DFT results

Calculations on Ce-doped t-HfO2 (P42/nmc, 6.25% Ce on cation sites) (in-plane lattice fixed to the polar phase's (001) plane at -3% biaxial strain, most stable orientation of this phase, one Hf30Ce2O64 special quasirandom structure) with r2SCAN+rVV10 yield a mean Bader charge of Ce of 2.41 e, a mean Bader charge of Hf of 2.73 e and a mean Bader charge of O of -1.36 e.